With DD-RSH-CAM, we obtain for tetragonal Zn2SnSiN4 in I-4, No. 82 (-1% (001) biaxial strain) a calculated band gap of 3.33 eV. With HISS, we obtain for monoclinic Sc2SnSe4 in C2/m, No. 12 a volume of 26.5 Å³ per atom. With HSE06, we obtain for tetragonal Ag2HgGeTe4 in I-4, No. 82 a volume of 32.4 Å³ per atom. Calculations on monoclinic BaSr2CaSe4 in P2/m, No. 10 (ε_[100] = -1%, uniaxial) with GLLB-SC yield a calculated smallest direct gap of 4.124 eV. With LDA, we obtain for rhombohedral TiSnPtS6 in R3, No. 146 (+2.4% (0001) biaxial strain) a volume of 19.7 Å³ per atom. Calculations on monoclinic Sr2ZnTeO6 in C2/m, No. 12 with SG4 yield a mean electronic relative permittivity of 4.344 and a long-wavelength refractive index (mean over directions) of 2.084. Calculations on hexagonal BaNi in P63/mmc, No. 194 with PBEsol (remark: doubtful) yield a mean Fermi velocity of 2.440 10⁵ m/s. With r2SCAN+D4, we obtain for orthorhombic SrZn2O3 in Immm, No. 71 a static dielectric constant of 20.7. Calculations on delafossite ScCuO2 in R-3m (-3.6% uniaxial strain along [0001]) with PBEsol (remark: without LO-TO splitting) yield a highest zone-center phonon of 736 cm⁻¹. With r2SCAN+rVV10, we obtain for monoclinic Ru2RhNi in P2/m, No. 10 (remark: doubtful: the average over energy may be far from the value at the Fermi level itself, and can even change the other way) a density of states within about 0.2 eV of the Fermi level of 1.258 states/eV per atom. With HSE06, we obtain for hcp Ni in P63/mmc (remark: doubtful: the cell isn't fully relaxed) a density of states within about 0.2 eV of the Fermi level of 0.732 states/eV per atom, a spin polarisation near the Fermi level of -70.90 % and a largest spin moment on one atom of 0.887 μB. In the lab, Ni (fcc, Fm-3m) shows an ordered moment of 0.6 μB (for Ni, 0 K, neutron diffraction). Calculations on monoclinic ScSbSe3 in P21/m, No. 11 with r2SCAN0 yield a calculated smallest direct gap of 2.181 eV. With r2SCAN, we obtain for monoclinic ScWN3 in P21/m, No. 11 a mean distance from the Sc site to its 6 nearest neighbours of 2.230 Å. With SOGGA, we obtain for monoclinic Hg8S6TeSe in Pm, No. 6 a formation energy of -0.15 eV per atom. With r2SCAN, we obtain for rhombohedral SrNiAuGa in R3m, No. 160 a lowest optical phonon at the zone centre (negative if imaginary) of 75.17 cm⁻¹. Calculations on monoclinic SrPb5S6 in C2/m, No. 12 (under 1.5 GPa) with PET-OMAD-S (machine-learned potential) yield a lowest optical phonon at the zone centre (negative if imaginary) of 48.86 cm⁻¹.